1. near-interface N vacancy complexed with 2 F atoms at Al₂O₃/Al₀.₂₅Ga₀.₇₅N(0001), in the Al₀.₂₅Ga₀.₇₅N, 1.5 Å away from interface 1 with Al₂O₃, gallium face (0001): HISS (remark: one site in one model; not checked against measurements) E_B (positive = exothermic binding) from 2 atomic F, same charge -1 on both sides of the reaction 10.29 eV, dissociation energy into 2 free F atoms, Fermi level at the CBM of Al₀.₂₅Ga₀.₇₅N 10.29 eV